At the r2SCAN meta-GGA level, CuPdF4 (C2/m) shows a density of 5.33 g/cm³, an energy above competing phases of 8 meV/atom and a cohesive energy of 3.53 eV/atom.
According to r²SCAN+U, Na2CrReO6 (C2/m) has a density of 5.89 g/cm³.
At the r2SCAN meta-GGA level, TaW2B2C (Cmmm) shows a density of 15.03 g/cm³, an energy above competing phases of 34 meV/atom, a cohesive energy of 7.77 eV/atom and a states at Fermi level of 0.29 per eV per atom.
At the r²SCAN+rVV10 level, MnNiSi (Pnma) shows a density of 6.62 g/cm³, an energy above competing phases of -71 meV/atom, a cohesive energy of 4.94 eV/atom and a states at Fermi level of 0.22 per eV per atom.
At the r2SCAN meta-GGA level, Hf5Bi (P-62m) shows a density of 13.52 g/cm³, an energy above competing phases of 114 meV/atom, a cohesive energy of 5.67 eV/atom and a states at Fermi level of 1.12 per eV per atom.
At the r2SCAN meta-GGA level, Ba2LaSbO6 (R-3) shows a density of 6.49 g/cm³, an energy above competing phases of -91 meV/atom and a cohesive energy of 5.62 eV/atom.
At the r²SCAN+rVV10 level, Dy3SnC (Pm-3m) shows a density of 8.96 g/cm³ and a states at Fermi level of 0.39 per eV per atom.
According to DFT (PBE), LiI (P63mc) has a density of 3.32 g/cm³, an energy above competing phases of -852 meV/atom and a cohesive energy of 2.70 eV/atom. In experiments on LiI (Fm-3m), the density is 4.1 g/cm³ and the cohesive energy is 544 kJ/mol (sum over several changes of state).
According to r²SCAN+rVV10, Na12Cu3Se8 (I-4m2) has a density of 3.21 g/cm³, an energy above competing phases of 138 meV/atom, a cohesive energy of 2.97 eV/atom and a states at Fermi level of 0.36 per eV per atom.
According to DFT (PBE), CaRu6B4 (P-6m2) has a density of 8.84 g/cm³, an energy above competing phases of 203 meV/atom, a cohesive energy of 6.22 eV/atom and a states at Fermi level of 0.73 per eV per atom.
According to r2SCAN meta-GGA, BaPa2O6 (R-3m) has a density of 8.58 g/cm³ and a cohesive energy of 7.23 eV/atom.
At the r2SCAN meta-GGA level, LaCO (C2/m) shows a density of 5.34 g/cm³, an energy above competing phases of 27 meV/atom and a cohesive energy of 6.92 eV/atom.